Calculated properties

Formula	Symmetry	System	Theory	Remark	Result
InGa₂PAs₂	P3m1	+3% [112̄0] uniaxial strain, lateral dimensions fixed	GFN1-xTB (tight binding)	-	strain energy per atom 6.452 meV/atom; tension-positive uniaxial stress 2.795 GPa
Re₃Ir	I4/mmm	(001) plane strained biaxially by +2%	MACE-MPA-0 (machine-learned potential)	-	strain energy per atom 20.92 meV/atom; average in-plane stress (σ_xx + σ_yy)/2 (tensile > 0) 10.98 GPa
Ba3ZrTi2O9	P4/mmm	-1.2% biaxial strain in the (001) plane	PET-OMAD-S (machine-learned potential)	-	strain energy per atom 4.201 meV/atom; average in-plane stress (σ_xx + σ_yy)/2 (tensile > 0) -4.324 GPa
ZnIn2Se4	I-4	-1% biaxial strain in the (001) plane	PET-OMAD-S (machine-learned potential)	-	strain energy per atom 0.804 meV/atom; average in-plane stress (σ_xx + σ_yy)/2 (tensile > 0) -0.497 GPa
Cs₆ZnSnS₆	Cm	(100) plane strained biaxially by -2.4%	PBEsol	-	strain energy per atom 3.756 meV/atom; average in-plane stress (σ_xx + σ_yy)/2 (tensile > 0) -0.691 GPa
In₂AlSb₃	I4̄m2	(001) plane strained biaxially by +1%	rev-vdW-DF2	-	strain energy per atom 1.207 meV/atom; average in-plane stress (σ_xx + σ_yy)/2 (tensile > 0) 0.570 GPa
cassiterite (tin dioxide)	-	uniaxial [001] strain of +3%	r²SCAN	-	strain energy per atom 10.35 meV/atom; tension-positive uniaxial stress 9.107 GPa
BaPbTi₂O₆	Amm2	uniaxial [001] strain of +1.6%	PBEsol	-	strain energy per atom 1.186 meV/atom; tension-positive uniaxial stress 2.154 GPa
Ti₃AlN	Pm3̄m	(001) plane strained biaxially by +0.75%	MACE-MPA-0 (machine-learned potential)	-	strain energy per atom 1.314 meV/atom; average in-plane stress (σ_xx + σ_yy)/2 (tensile > 0) 1.971 GPa
B2O3	R-3c	+2% biaxial strain in the (0001) plane	r2SCAN+rVV10	-	strain energy per atom 7.683 meV/atom; average in-plane stress (σ_xx + σ_yy)/2 (tensile > 0) 6.762 GPa
GeSiO4	Cmmm	+2% uniaxial strain along [100]	PBE	-	strain energy per atom 4.424 meV/atom; tension-positive uniaxial stress 8.082 GPa
LaY2ScO6	R3	-1% uniaxial strain along [11-20]	PBE	-	strain energy per atom 0.815 meV/atom; tension-positive uniaxial stress -1.732 GPa
RbKMg₂F₆	P4/mmm	(001) plane strained biaxially by -1.6%	PBE	-	strain energy per atom 3.057 meV/atom; average in-plane stress (σ_xx + σ_yy)/2 (tensile > 0) -2.266 GPa
Hf₂NbO₆	P3̄m1	(0001) plane strained biaxially by +3%	r²SCAN	doubtful	strain energy per atom 16.52 meV/atom
ordered ZnS₀.₆Te₀.₄	R3m	uniaxial [112̄0] strain of -3%	Stillinger-Weber (force field)	-	strain energy per atom 8.917 meV/atom; tension-positive uniaxial stress -4.088 GPa
half-Heusler TiNiSi	-	+1.6% [111] uniaxial strain, lateral dimensions fixed	PBEsol	-	strain energy per atom 2.884 meV/atom; tension-positive uniaxial stress 4.867 GPa